DFT results

PBEsol gives SrCaAu2As2 [#44] a volume per atom of 22.9 Å^3/atom.